Computed values

| compound | functional | segregation energy ΔE_seg [eV] |
|---|---|---|
| Cu(0.1% Zr) with Σ5(310) grain boundaries and 130 nm grain size | PBE | -1.80 |
| Ag(1% Zr) with Σ5(310) grain boundaries and 200 nm grain size | PBE | -0.696 |